{"compound": "tetragonal Al₂Ru₂LaB", "space_group": "P4/mmm", "system": "carbon dopant on a boron site, 25% C doping", "method": "r2SCAN meta-GGA", "density of electronic states g(E) within roughly 0.4 eV on either side of the Fermi level [states/eV per atom]": 0.357}
{"compound": "Ti4GaAl3", "space_group": "Pmmm", "system": "Zr substituting for Ti, 1 in 16", "method": "AM05", "density of electronic states g(E) within roughly 0.4 eV on either side of the Fermi level [states/eV per atom]": 0.863}
{"compound": "monoclinic ordered W₀.₅Mo₀.₅Si₂", "space_group": "C2/m", "method": "GGA-PBEsol", "density of electronic states g(E) within roughly 0.4 eV on either side of the Fermi level [states/eV per atom]": 0.129}
{"compound": "rhombohedral ordered Hf₀.₅Ti₀.₅C", "space_group": "R3̄m", "method": "GGA-PBE", "density of electronic states g(E) within roughly 0.4 eV on either side of the Fermi level [states/eV per atom]": 0.161}
{"compound": "Pd (palladium)", "system": "gold at a substitutional site, substituted fraction x = 1/27", "method": "GGA-PBE", "remark": "doubtful", "density of electronic states g(E) within roughly 0.4 eV on either side of the Fermi level [states/eV per atom]": 1.591}
{"compound": "VZrS₄", "system": "nanosheet", "method": "GGA-PBE", "density of electronic states g(E) within roughly 0.4 eV on either side of the Fermi level [states/eV per atom]": 0.456, "spin polarization around the Fermi energy [%]": 83.04, "largest local magnetic moment (spin contribution) [μB]": 1.003}
{"compound": "NbWSe2Te2", "space_group": "P3m1", "method": "DFT-LDA", "remark": "doubtful: the average over energy may be far from the value at the Fermi level itself, and can even change the other way", "density of electronic states g(E) within roughly 0.4 eV on either side of the Fermi level [states/eV per atom]": 0.456}
{"compound": "cubic NiVSi", "space_group": "F4̄3m", "method": "optB86b-vdW", "remark": "doubtful", "density of electronic states g(E) within roughly 0.4 eV on either side of the Fermi level [states/eV per atom]": 1.010, "spin polarization around the Fermi energy [%]": 66.31}
{"compound": "trigonal VNbTaN₃", "space_group": "P3m1", "method": "revPBE", "density of electronic states g(E) within roughly 0.4 eV on either side of the Fermi level [states/eV per atom]": 0.145}
{"compound": "Mo (molybdenum)", "system": "gold at a substitutional site, substituted fraction x = 1/32", "method": "GGA-PBE", "density of electronic states g(E) within roughly 0.4 eV on either side of the Fermi level [states/eV per atom]": 0.688}
{"compound": "tetragonal PdAg₂H₄", "space_group": "I4/mmm", "method": "GGA-PBE", "density of electronic states g(E) within roughly 0.4 eV on either side of the Fermi level [states/eV per atom]": 0.043, "maximum phonon frequency at Γ (simulation cell) [cm⁻¹]": 1667}
{"compound": "trigonal Pt₃SSe₅", "space_group": "P3m1", "system": "indium dopant on a platinum site (site 2 of 3), substituted fraction x = 1/12", "method": "rev-vdW-DF2", "density of electronic states g(E) within roughly 0.4 eV on either side of the Fermi level [states/eV per atom]": 0.228}
{"compound": "D023 zirconium trialuminide", "space_group": "I4/mmm", "method": "r2SCAN meta-GGA", "remark": "doubtful", "density of electronic states g(E) within roughly 0.4 eV on either side of the Fermi level [states/eV per atom]": 0.233}
{"compound": "tetragonal InNbN₂", "space_group": "P4/mmm", "method": "GGA-PBEsol", "density of electronic states g(E) within roughly 0.4 eV on either side of the Fermi level [states/eV per atom]": 0.448}
{"compound": "tetragonal TiN (titanium(III) nitride)", "space_group": "I4/mmm", "system": "neutral titanium-site vacancy, biaxially strained by -4.5% in the (001) plane, cell of 32 atoms", "method": "DFT-LDA", "density of electronic states g(E) within roughly 0.4 eV on either side of the Fermi level [states/eV per atom]": 0.362}
{"compound": "tetragonal NiAl", "space_group": "P4/mmm", "method": "GGA-PBE", "density of electronic states g(E) within roughly 0.4 eV on either side of the Fermi level [states/eV per atom]": 0.437, "orientationally averaged unscreened plasma frequency [eV]": 7.194, "Drude plasma frequency for light polarized in the basal plane [eV]": 7.247, "ħω_p,c [eV]": 7.087, "directionally averaged resistivity–mean free path product [10⁻¹⁶ Ω m²]": 7.277, "(ρλ)_ab [10⁻¹⁶ Ω m²]": 7.259}
{"compound": "ScAgGe", "space_group": "P31m", "system": "neutral Ag interstitial, 27-atom cell", "method": "r2SCAN meta-GGA", "density of electronic states g(E) within roughly 0.4 eV on either side of the Fermi level [states/eV per atom]": 0.328}
{"compound": "tetragonal molybdenum digermanide", "system": "bismuth dopant on a germanium site, substituted fraction x = 1/18", "method": "MS2", "density of electronic states g(E) within roughly 0.4 eV on either side of the Fermi level [states/eV per atom]": 0.259}
{"compound": "trigonal GeSi₂C₂Sn", "space_group": "P3m1", "method": "GGA-PBEsol", "density of electronic states g(E) within roughly 0.4 eV on either side of the Fermi level [states/eV per atom]": 0.118}
{"compound": "tetragonal SnNi₂LaSi", "space_group": "I4mm", "system": "gallium dopant on a silicon site, substituted fraction x = 1/5", "method": "r2SCAN+rVV10", "density of electronic states g(E) within roughly 0.4 eV on either side of the Fermi level [states/eV per atom]": 0.675}
{"compound": "rock-salt AlAs", "space_group": "Fm-3m", "method": "LAK", "remark": "doubtful", "density of electronic states g(E) within roughly 0.4 eV on either side of the Fermi level [states/eV per atom]": 0.281}
{"compound": "orthorhombic NiFe₂B₃", "space_group": "Cmcm", "method": "GGA-PBEsol", "density of electronic states g(E) within roughly 0.4 eV on either side of the Fermi level [states/eV per atom]": 0.594, "spin polarization around the Fermi energy [%]": -30.27, "largest local magnetic moment (spin contribution) [μB]": 1.197}
{"compound": "C15 Al₂Ca", "system": "zinc dopant on an aluminum site, substituted fraction x = 1/16", "method": "r2SCAN meta-GGA", "density of electronic states g(E) within roughly 0.4 eV on either side of the Fermi level [states/eV per atom]": 0.486}
{"compound": "monoclinic W₂Nb₂S₅Te₃", "space_group": "Pm", "method": "r2SCAN+D3(BJ)", "remark": "doubtful: the average over energy may be far from the value at the Fermi level itself, and can even change the other way", "density of electronic states g(E) within roughly 0.4 eV on either side of the Fermi level [states/eV per atom]": 0.327}
{"compound": "tetragonal Al₂CuAg", "space_group": "P4mm", "system": "lithium dopant on a silver site, substituted fraction x = 1/8", "method": "GGA-PBEsol", "remark": "doubtful", "density of electronic states g(E) within roughly 0.4 eV on either side of the Fermi level [states/eV per atom]": 0.389}
{"compound": "cubic CuAl₂O₄ (copper(II) aluminate)", "space_group": "Fd3̄m", "method": "DFT-LDA", "remark": "doubtful", "density of electronic states g(E) within roughly 0.4 eV on either side of the Fermi level [states/eV per atom]": 0.413, "spin polarization around the Fermi energy [%]": -94.96}
{"compound": "Zr3NbW2N6", "space_group": "Cm", "method": "GGA-PBEsol", "density of electronic states g(E) within roughly 0.4 eV on either side of the Fermi level [states/eV per atom]": 0.383}
{"compound": "TiPtS4", "space_group": "P-3m1", "system": "neutral Ti-on-S antisite (next to 3 Ti), 24-atom cell", "method": "DFT-LDA", "density of electronic states g(E) within roughly 0.4 eV on either side of the Fermi level [states/eV per atom]": 0.580}
{"compound": "tetragonal AlCo₂Ta", "space_group": "P4/mmm", "method": "GGA-PBEsol", "density of electronic states g(E) within roughly 0.4 eV on either side of the Fermi level [states/eV per atom]": 0.733, "isotropic shear modulus μ (Hill approximation) [GPa]": 98.20, "VRH Young's modulus [GPa]": 256.0, "single-crystal elastic constant C11 [GPa]": 331.1, "single-crystal elastic constant C12 [GPa]": 156.8, "single-crystal elastic constant C13 [GPa]": 163.2}
{"compound": "TiNi5", "space_group": "F-43m", "system": "neutral Ni-on-Ti antisite, 24-atom cell", "method": "DFT-LDA", "density of electronic states g(E) within roughly 0.4 eV on either side of the Fermi level [states/eV per atom]": 1.267}
{"compound": "Ru2Ir2CuAl3", "space_group": "I-4m2", "system": "Ge substituting for Al (site 2 of 2), 8.33% Ge", "method": "GGA-PBEsol", "remark": "doubtful", "density of electronic states g(E) within roughly 0.4 eV on either side of the Fermi level [states/eV per atom]": 0.700}
{"compound": "rutile vanadium(IV) oxide", "system": "tungsten dopant on a vanadium site, 25% W doping", "method": "GGA-PBE", "density of electronic states g(E) within roughly 0.4 eV on either side of the Fermi level [states/eV per atom]": 0.664}